Simulation summary

| crystal | space group | system | functional | remark | result |
|---|---|---|---|---|---|
| In4O8Ti | R3, No. 146 | - | r²SCAN | - | mean atomic volume 12.9 Å^3/atom |
| BeCd2Te3 | Cc, No. 9 | - | derived from a search for surface states (r2SCAN+rVV10) | may differ on a face or cut of like energy | surface-to-bulk band gap ratio (semilocal DFT) 100 % |
| C8Lu6Ta3(2-1-11) | P-31m, No. 162 | - | r²SCAN | - | E_surf 1.42 J/m² |
| KBaScMoO6 | P63mc | (10-10) surface | r²SCAN | - | E_vac − E_VBM 4.86 eV |
| Li3NdOSeTe | P4/nmm, No. 129 | - | r2SCAN+rVV10 | - | mean atomic volume 19.3 Å^3/atom |
| Hf2O3Te | P2_1/c, No. 14 | - | r2SCAN+rVV10 | - | modulus of rigidity (G) 48 GPa; Young's modulus of elasticity 116 GPa |
| Bi2Cd3I12 | P-31m | Na on Cd's site | the study of a defect (r2SCAN+rVV10, along one configuration coordinate) | - | width of the acceptor-related luminescence band at room temperature 0.52 eV; defect Huang-Rhys factor S 81.5 |
| As3CsO12Zr2 | P2_13, No. 198 | - | HSE | - | calculated Eg 6.45 eV |